DFT results

| formula | space group | functional | result | expt. |
|---|---|---|---|---|
| Zr3Fe20B6 | Fm-3m | r2SCAN meta-GGA | B local moment -0.21 Bohr magnetons | - |
| MgFeV(P2O7)2 | P1 | r2SCAN+U shifted to the HSE06 gap | static refractive index n(0) 1.68; high-frequency dielectric constant ε∞ 2.81; n at 589 nm 1.70; birefringence in the long-wavelength limit 0.069; double refraction for 589 nm light 0.080; constringence 28 | - |
| LaY2Au3 | P4/mmm | r2SCAN meta-GGA | nearest-neighbour Y–Au distance 3.05 Å; nearest-neighbour La–Au distance 3.31 Å | - |
| CsMnTiBr6 | C2 | r2SCAN+U+rVV10 | Mn quadrupolar coupling magnitude 2.53 MHz; maximum manganese nuclear quadrupole resonance (NQR) frequency 0.677 MHz; electric field gradient Vzz at Ti 8.74 ×10²¹ V/m²; quadrupole asymmetry parameter for titanium 0.25; Ti quadrupolar coupling magnitude 52.2 MHz; maximum titanium nuclear quadrupole resonance (NQR) frequency 11.1 MHz | - |
| ordered Ba0.25Ca0.75S | P4/mmm | r2SCAN+rVV10 | splitting of the top two valence bands 0.00 eV | - |
| ZrTiTe | Pnma | r2SCAN meta-GGA | density of states at the Fermi level 0.42 per eV per atom | - |
| Ba4Zn3Ga | Pmm2 | r2SCAN meta-GGA | ε′(633 nm) -3.2; imaginary dielectric function ε2(633 nm) 15 | - |
| Ba2Pd4ZnIn3 | P-4m2 | r2SCAN meta-GGA | electric field gradient Vzz at Ba 2.28 ×10²¹ V/m²; quadrupole asymmetry parameter for barium 0.79; Ba quadrupolar coupling magnitude 13.0 MHz; maximum barium nuclear quadrupole resonance (NQR) frequency 7.14 MHz; electric field gradient Vzz at Zn 4.24 ×10²¹ V/m²; quadrupole asymmetry parameter for zinc 0.00 | - |
| TlSrInCl6 | P-31c | r2SCAN+rVV10 shifted to the HSE06 gap | static refractive index n(0) 1.77; high-frequency dielectric constant ε∞ 3.13; n at 589 nm 1.81; birefringence in the long-wavelength limit 0.020; double refraction for 589 nm light 0.021; constringence 29 | - |
| LaRh2In2 | P4/nmm | r2SCAN meta-GGA | ħω_p 3.64 eV; Fermi velocity vF (rms) 4.73 ×10⁵ m/s; λ × ρ0 18.4 ×10⁻¹⁶ Ω m²; min. plasma freq. 2.80 eV; maximum plasma frequency 3.99 eV; resistivity scaling figure of merit ρλ for the best axis 15.2 ×10⁻¹⁶ Ω m² | - |
| arsenopyrite-type RhP2 | P21/c | HSE06 hybrid DFT | theoretical minimum direct band gap 1.15 eV; theoretical energy gap including spin-orbit interaction 0.82 eV | optical gap = 1.0 eV (300 K, direct, approximate) |
| ordered Ta0.5Nb2.5W | I4/mmm | r2SCAN meta-GGA | heat of formation -0.01 eV atom⁻¹ | - |